DFT results

compound, system, functional, remark, passivation reaction energy (negative if exothermic) exchanging atoms with double hcp La and hcp Hf (Fermi level at mid-gap of monoclinic HfO2) [eV]
O vacancy–La complex (2 La in place of 2 neighbouring Hf) near the interface between monoclinic HfO2(001) and amorphous SiO2, "distance to interface 1 = 0.2 Å, in m-HfO2", HSE06 hybrid DFT, one site in one model; the defect moves or rebonds away from this site; a hybrid's energy for a metal is a doubtful reference; not checked against measurements, 3.76